Calculated properties

Calculations on O3S (space group Cmcm) with TASK yield a computed E_gap of 5.3 eV. Calculations on Ba3Mg4Na (space group P4/mmm) (lattice fixed to that of Ba3SrMg4) with r²SCAN+D3(BJ) yield a computed E_gap of 0.0 eV. Calculations on ordered AgZnAl0.5Ga0.5Se3 (space group P1) with DD-RSH-CAM+SOC yield a computed E_gap of 1.7 eV. Calculations on Al2Cd3Sr (space group P6/mmm) with r2SCAN yield a computed E_gap of 0.0 eV.